Computed values

## Sn5Rh3Y2 (#36)
PBE results
magnetic moment per atom: 0.00 μB per atom